First-principles data

At the vdW-DF-cx level, PtSSe (C2/m) (+2.4% biaxial strain in the (100) plane, other dimensions held) shows a total energy per atom referenced to zero strain of 14.03 meV/atom and an average of the two in-plane principal stresses (tension taken as positive) of 4.350 GPa. At the SG4 level, ilmenite-type ZnTiO₃ (-1.2% biaxial strain in the (0001) plane) shows a total energy per atom referenced to zero strain of 4.121 meV/atom and an average of the two in-plane principal stresses (tension taken as positive) of -4.927 GPa. According to r2SCAN, pyrite-type PdSe₂ (+0.75% biaxial strain in the (001) plane) has a total energy per atom referenced to zero strain of 0.655 meV/atom and an average of the two in-plane principal stresses (tension taken as positive) of 0.639 GPa. According to CHGNet 0.3.0 (machine-learned potential), WMoSn (I4/mmm) (-0.5% biaxial strain in the (001) plane) (remark: doubtful: it relaxed to a cell whose proportions differ from the given one's by over 8%) has a total energy per atom referenced to zero strain of 0.340 meV/atom and an average of the two in-plane principal stresses (tension taken as positive) of -0.555 GPa. According to Tersoff (force field), Ge₂Si (P-3m1) (-0.75% biaxial strain in the (0001) plane) has a total energy per atom referenced to zero strain of 1.504 meV/atom and an average of the two in-plane principal stresses (tension taken as positive) of -1.496 GPa. At the r2SCAN level, 4H-ZnS (P63mc) (+4.5% shear strain between [1-100] and [11-20]) shows a total energy per atom referenced to zero strain of 4.293 meV/atom and a stress in shear of 1.559 GPa. At the OFR2 level, cubic Cu₃N (+3% uniaxial strain along [111], other dimensions held) shows a total energy per atom referenced to zero strain of 4.557 meV/atom and a uniaxial stress σ (positive in tension) of 4.026 GPa. According to HSE12s, CdLa₃O (Pm-3m) (-1% uniaxial strain along [110]) has a total energy per atom referenced to zero strain of 0.849 meV/atom and a uniaxial stress σ (positive in tension) of -0.991 GPa. According to LDA, Mg₂SSe (R-3m) (-3% biaxial strain in the (0001) plane, other dimensions held) has a total energy per atom referenced to zero strain of 19.67 meV/atom and an average of the two in-plane principal stresses (tension taken as positive) of -6.090 GPa. At the r2SCAN level, 3R-CuInO₂ (+1.5% uniaxial strain along [11-20], other dimensions held) shows a total energy per atom referenced to zero strain of 1.777 meV/atom and a uniaxial stress σ (positive in tension) of 2.737 GPa. At the r2SCAN level, Ga2Te5 (I4/m) (+2.4% uniaxial strain along [001], other dimensions held) shows a total energy per atom referenced to zero strain of 3.641 meV/atom and a uniaxial stress σ (positive in tension) of 1.469 GPa. According to optB86b-vdW, Sc₂FeRuIn₂ (Amm2) (+3.6% uniaxial strain along [100]) has a total energy per atom referenced to zero strain of 10.62 meV/atom and a uniaxial stress σ (positive in tension) of 5.442 GPa.